A surface O atom (bonded to 2 Hf, and to O of the adsorbate; 2.3 Å below the adsorbate-free surface's top heavy atom) beside adsorbed atomic O on amorphous HfO2 surface with F at an areal density of 6.7 atoms/nm² (surface coverage 0.84 nm⁻²) was studied in r2SCAN+rVV10 (remark: one small patch, and a learned potential made the glass; the surface is metastable, as it has a lower form; a bond of the surface opens), where its shortest bond length O-Hf equals 2.15 Å, its longest bond length O-Hf equals 2.16 Å and its bond length O-O (to the adsorbate) equals 1.47 Å.